| crystal | case | method | remark | potential energy V (zero for the slab at rest with the projectile far away) [eV] |
|---|---|---|---|---|
| (0001) surface of β-Si3N4 bearing 6.0 OH and 6.0 NH per nm² | one impact of a neutral 25 eV Ar atom, incident along the normal, aimed at a point 0.1 Å from the highest Si atom, on a line that passes 0.96 Å from O 1.2 Å above the top and 1.84 Å from H 1.1 Å above the top, slab at 0 K, at the moment of the greatest force on the projectile | r2SCAN+rVV10 on r2SCAN geometries | not checked against measurements; one trajectory, not a mean | 6.02 |
| bare α-quartz SiO2(0001), closed by siloxane bridges | one impact of a neutral 50 eV Ar atom, incident along the normal, aimed at a point 0.1 Å from the highest Si atom, on a line that passes 1.57 Å from O at the top and 1.51 Å from O 0.1 Å below the top, slab at 0 K, at the moment of the greatest force on the projectile | PBEsol on r2SCAN geometries | not checked against measurements; one trajectory, not a mean | 28.97 |
| bare Si0.5Ge0.5(100), with buckled dimers (p(2×2)) | one impact of a neutral 15 eV Ar atom, incident along the normal, on a line that passes 0.80 Å from Ge at the top and 1.81 Å from Ge 1.5 Å below the top, slab at 0 K, at the moment of the greatest force on the projectile | PBEsol on r2SCAN geometries | not checked against measurements; one trajectory, not a mean | 6.82 |
| Mo(110)-(2×1)-O, 0.5 ML O in threefold hollow sites | one impact of a neutral 50 eV Ar atom, incident at 55° from the normal, on a line that passes 1.28 Å from O 1.1 Å above the top and 1.56 Å from Mo at the top, slab at 0 K, at the moment of the greatest force on the projectile | RPBE on r2SCAN geometries | not checked against measurements; one trajectory, not a mean | 12.79 |
| fluorinated monoclinic HfO2(-111), with 18.3 F per nm², after adding 6.1 HF per nm² | one impact of a neutral 50 eV Ar atom, incident along the normal, on a line that passes 1.12 Å from H 2.2 Å below the top and 0.58 Å from O 2.9 Å below the top, slab at 0 K, at the moment of the greatest force on the projectile | RPBE on r2SCAN geometries | not checked against measurements; one trajectory, not a mean | 17.39 |
| bare alpha-Al2O3(0001) | one impact of a neutral 25 eV Ar atom, incident along the normal, aimed at a point 0.1 Å from the highest Al atom, on a line that passes 0.10 Å from Al at the top and 1.61 Å from O 0.1 Å below the top, slab at 0 K, at the moment of the greatest force on the projectile | RPBE on r2SCAN geometries | not checked against measurements; one trajectory, not a mean | 13.27 |
| bare W(100) | one impact of a neutral 25 eV He atom, incident along the normal, on a line that passes 1.18 Å from W at the top and 1.79 Å from W at the top, slab at 0 K, at the moment of the greatest force on the projectile | r2SCAN | not checked against measurements; one trajectory, not a mean | 20.16 |
| bare Si(100)-p(2×2) surface with asymmetric dimers | one impact of a neutral 5 eV F atom, θi = 0° from the normal, aim point 0.1 Å off the topmost Si, impact parameter b = 0.10 Å (top Si) and 1.82 Å (Si, 1.4 Å deep), T_slab = 0 K, at peak projectile force F_max | r2SCAN | not checked against measurements; one trajectory, not a mean | 1.47 |
| freestanding monolayer h-BN | one impact of a neutral 5 eV H atom, incident along the normal, on a line that passes 0.71 Å from B at the top and 0.73 Å from N at the top, slab at 0 K, at the moment of the greatest force on the projectile | PBEsol on r2SCAN geometries | not checked against measurements; one trajectory, not a mean | 4.23 |
| freely suspended single-layer graphene | one impact of a neutral 25 eV Ne atom, incident along the normal, aimed at a point 0.1 Å from the highest C atom, on a line that passes 0.10 Å from C at the top and 1.36 Å from C at the top, slab at 0 K, at the moment of the greatest force on the projectile | PBEsol on r2SCAN geometries | not checked against measurements; one trajectory, not a mean | 14.71 |
| monolayer of MoS2 | one impact of a neutral 25 eV Kr atom, incident along the normal, on a line that passes 1.44 Å from S at the top and 1.89 Å from S at the top, slab at 0 K, at the moment of the greatest force on the projectile | PBEsol on r2SCAN geometries | not checked against measurements; one trajectory, not a mean | 8.84 |